DFT results

HSE06 on r²SCAN+rVV10 geometries predicts that a free-standing (001) film of 6 cation layers cut from θ (C2/m) Al2O3 (indexed on a 11.8 × 2.9 × 5.6 Å cell, in-plane lattice relaxed, with areas as cut, bare) (remark: not checked against measurements) has an energy of the crystal that it was cut from relative to the bulk α (corundum, R-3c) phase of 44.9 meV per cation.